Computed values

At the MS-PBEl level, the point defect Hf<sub>Ta</sub> in tetragonal Cr<sub>2</sub>TaW (P4/mmm) (dopant: Hf, 12.5%) shows a density of states within about 0.4 eV of the Fermi level of 0.675 states/eV per atom.
At the r2SCAN meta-GGA level, the point defect Ir<sub>i</sub><sup>0</sup> in tetragonal AsIr<sub>4</sub>La<sub>2</sub>P<sub>3</sub> (P-4m2) (supercell of 30 atoms) shows a density of states within about 0.4 eV of the Fermi level of 0.386 states/eV per atom.